Calculated properties

Task: estimate the RPBE ΔSCF on r²SCAN+rVV10 geometries result for a surface Ti atom (bonded to 3 O, and to 2 F and Cl of the adsorbate; 1.2 Å above the adsorbate-free surface's top heavy atom) beside reacted ClF3 (split into Cl (on Ti), 2 × F (on Ti) and HF (with H from the slab, with no bond to the surface)) on (111)-oriented TiN with O on every N site of the next growth layer and H attached to one of every three such O atoms (surface coverage 1.08 nm⁻²) (remark: its lab check passed, but had no case like this; an idealized termination; its calibration, in a metal, may not carry over; other products may be lower).
Answer: Fermi-referenced Ti 2p3/2 XPS binding energy calibrated to a single measured peak 456.57 eV

Q: What does r²SCAN+rVV10 give for the reaction Si-O + NH3 → Si-NH2 + H-O of one molecule with one Si-O bond in amorphous-phase Si2N2O (transition state for one representative 1.61 Å bond, attacked Si coordinated to 1 O and 3 N, leaving O coordinated to 2 Si at 163° to that bond) (remark: a learned potential made the glass; the highest of 2 saddles; a higher saddle may lie on the way)?
A: The imaginary vibrational frequency with the remaining glass atoms frozen is 645 cm⁻¹, the r(Si_attacked–O_leaving) is 1.89 angstrom, the d(Si–N) between the attacked atom and the N from the molecule is 1.85 angstrom, the d(N_molecule–H_transferred) is 1.58 angstrom and the distance between the leaving O and the transferred H is 1.07 angstrom.

Q: What does RPBE//rev-vdW-DF2 give for NH2 adsorbed on Ir(111) precovered with 7.8 F per nm² (1.03 nm² cell) (remark: the same calculation in rev-vdW-DF2 missed its lab check on clean surfaces)?
A: The formation energy relative to NH3(g) and H2(g) is -0.39 eV and the E_ads − E_ads(clean surface), positive if weaker is -0.47 eV.

Q: What does a collision-limit estimate on CCSD(T)//PBE0-D3(BJ) with Lindemann falloff give for the gas-phase reaction WOBr → WO + Br (remark: not checked against measurements; spin-orbit coupling is treated only roughly; a ground state's spin is unsure)?
A: The log10 of the upper limit to the rate constant in s⁻¹ at 300 °C in 100 Pa of N2 is -23.4.

Task: estimate the LAK with a full core hole on r²SCAN geometries result for an O atom (neighbours Ga at 1.80 Å (which has 4 O), Zn at 1.90 Å (4 O), Zn at 2.13 Å (5 O)) in amorphous oxide with a metal composition of In:Ga:Zn = 1:3:6 (melt-quench model no. 2, without defects, 1 eV smearing, energy calibration from the experimental ZnO peak position) (remark: such values missed their lab check; a learned potential made the glass).
Answer: O K-edge absorption onset at a cross section of 0.25 Mb 531.74 eV, O K-edge XAS centroid (528–548 eV) 538.53 eV, X-ray absorption peak energy E_p (O K edge, 1st of 3 peaks) 535.2 eV, energy of the 2nd of 3 maxima in the oxygen K-edge X-ray absorption spectrum 537.6 eV and energy of the 3rd of 3 absorption maxima at the oxygen K edge 545.5 eV

Q: What does r²SCAN+rVV10 give for a P atom (in a molecule with no bond to the surface; bonded to 3 O and C) of intact adsorbed BuPO3H2 on α-cristobalite SiO2(101) with 4.9 Q³ silanols/nm² (surface coverage 0.61 nm⁻²)?
A: The minimum P–O bond length is 1.49 angstrom, the longest P-O bond distance is 1.58 angstrom, the r(P-C) is 1.79 angstrom and the height above the topmost non-hydrogen atom of the adsorbate-free surface is 1.8 angstrom.

Q: What does HSE06 ΔSCF on r²SCAN geometries give for a metal with a share of the trapped electrons at an O vacancy (charge 0) in amorphous oxide with a metal composition of In:Ga:Zn = 1:2:1 (remark: not checked against measurements; a learned potential made the glass; some sites include a lasting rearrangement of the glass)?
A: The XPS binding-energy shift of In 3d from the indium average in the defect-free film (highest value among 11 sites where the probed atom is In) is 0.12 eV, the dispersion (1 s.d.) of indium 3d core-level shifts among the 11 such sites occupied by indium is 0.34 eV, the In 3d core-level shift (CLS) averaged over the 7 sites with 4 O as bonded neighbours and referenced to the mean In binding energy in the defect-free film is -0.42 eV and the In 3d core-level shift (CLS) averaged over the 3 sites with 5 O as bonded neighbours and referenced to the mean In binding energy in the defect-free film is -0.54 eV.

Task: estimate the RPBE//rev-vdW-DF2 result for the reaction CHNC* → CH* + CN* on Mo(111).
Answer: barrier height from the adsorbed reactant to the transition state 0.83 eV

Q: What does scalar-relativistic MP2 give for a single gas-phase pair of neutral Na and Pt atoms (lowest potential curve found, separated-atom asymptote set to zero) (remark: not checked against measurements; less sure, as one determinant describes the pair poorly)?
A: The energy relative to the separated atoms at R = 0.8 Å is 254.5 eV.

Task: estimate the r²SCAN+rVV10 result for the reaction SiH2Cl2(g) → SiH2Cl* + Cl* (dissociative adsorption; the two halves go to the two atoms of one dimer) at whichever two nearby dimer atoms give the lowest path (bare Si and bare Si) on clean Si(001)-(2×1) surface, ε_xx = ε_yy = +1.5% (cell cross-section 2.44 nm² parallel to the surface) (remark: not checked against measurements).
Answer: pre-reaction adsorption energy, negative when bound -0.42 eV and reaction energy ΔE, separated reactants → product -2.40 eV

Q: What does HSE06 ΔSCF on r²SCAN geometries give for a Zn atom (neighbours O at 1.95, 1.95, 1.98 and 2.10 Å; nearest metal Ga at 2.98 Å) in amorphous In-Ga-Zn oxide (In:Ga:Zn = 3:1:2) (defect-free, quenched sample 3) (remark: not checked against measurements; a learned potential made the glass)?
A: The Zn 2p core-level shift (CLS) from the mean Zn binding energy in the pristine film is -0.09 eV.

Q: What does RPBE on rescaled PBEsol geometries give for a free-standing [111] NW (diameter 0.56 nm) of cobalt (Co) in No. 225 (14-atom repeat unit) (remark: a lower magnetic state may have been missed)?
A: The DOS at E_F is 1.41 states/(eV atom).